Simulation summary

SrPtAuZn in R3m, on the lattice of SrPtCuZn
functional: PBEsol
remark: doubtful
average electron speed at the Fermi level: 6.952 10⁵ m/s

In2SnPb in I-4m2
functional: PBEsol
remark: doubtful
average electron speed at the Fermi level: 9.772 10⁵ m/s

CuIrNb2 in P4/mmm
functional: PBEsol
remark: doubtful
average electron speed at the Fermi level: 4.227 10⁵ m/s

AsAuP in P3m1
functional: HSE06
remark: doubtful
average electron speed at the Fermi level: 9.851 10⁵ m/s

Zr2MgAl in Cmmm, on the lattice of Zr2ZnAl
functional: MS-PBEl
remark: doubtful
average electron speed at the Fermi level: 3.170 10⁵ m/s

InYAuAg in F-43m
functional: mBEEF
remark: doubtful
average electron speed at the Fermi level: 8.008 10⁵ m/s

AlCaSr2 in P4mm
functional: r2SCAN
remark: doubtful
average electron speed at the Fermi level: 3.662 10⁵ m/s

AlPt in P4/mmm
functional: HISS
remark: doubtful
average electron speed at the Fermi level: 11.83 10⁵ m/s

Ag3In in P-6m2
functional: HSE06
remark: doubtful
average electron speed at the Fermi level: 13.73 10⁵ m/s

Pd3Zn in Pmmm, on the lattice of Rh3Zn
functional: r2SCAN+SOC
average electron speed at the Fermi level: 3.909 10⁵ m/s

FeMoV2 in Fm-3m, using the V2CrFe cell parameters
functional: revTPSS
remark: doubtful
average electron speed at the Fermi level: 2.911 10⁵ m/s

AgLa2Y in I-4m2, using the MgLa2Y cell parameters
functional: HISS
average electron speed at the Fermi level: 2.367 10⁵ m/s

Heusler ZrPd2Al in Fm-3m, +1% biaxial strain in the (001) plane
functional: HSE06
average electron speed at the Fermi level: 4.918 10⁵ m/s
strain energy: 1.211 meV/atom
mean in-plane stress σ∥ (positive = tensile): 0.992 GPa

AgSi2V in P4/mmm
functional: HISS+SOC
remark: doubtful
average electron speed at the Fermi level: 3.864 10⁵ m/s

L12 Pt3Ag in Pm-3m, +1.6% uniaxial strain along [001], other dimensions held
functional: PBEsol
average electron speed at the Fermi level: 4.227 10⁵ m/s
strain energy: 3.459 meV/atom
uniaxial stress σ (positive in tension): 4.491 GPa

BaCuGe2 in R-3m
functional: AM05
average electron speed at the Fermi level: 6.324 10⁵ m/s